Calculated properties

FeSn2 in No. 70
functional: r²SCAN+rVV10
formation enthalpy: 0.10 eV/atom

Y4Zn3Ga in No. 166
functional: DFT (LDA)
remark: doubtful: it includes the strain energy of another functional's geometry
formation enthalpy: -0.39 eV/atom